Simulation summary

## Pd (Fm-3m)
GGA-PBEsol results
density of states within about 0.2 eV of the Fermi level: 2.239 states/eV per atom
mean Fermi velocity: 2.812 10⁵ m/s

## germanium monotelluride, nanosheet
GGA-PBEsol results
computed band gap: 0.62 eV

## YGa₄InN₆ (No. 156), -1.5% biaxial strain in the (0001) plane, other dimensions held
GGA-PBEsol results
computed band gap: 0.78 eV

## Hg4TeSe2S (P-42m), on the lattice of Cd4TeSe2S
Stillinger-Weber (force field) results
bulk modulus: 54 GPa